Calculated properties

[DFT-r2SCAN] Ta2Ti3C4 [#164], rich: C: surface energy γ of the lowest-energy face in its most stable termination at the carbon-rich limit = 2.10 J m⁻², C-rich-limit work function ϕ of the energetically favoured termination of the easiest-to-form face = 4.39 eV